DFT results

* ZrTi5Sn2O (space group Cm): DFT-r2SCAN mean first-shell distance at the Zr site 2.279 Å
* Zr5Se3S (space group Cm): DFT-r2SCAN mean first-shell distance at the Zr site 2.874 Å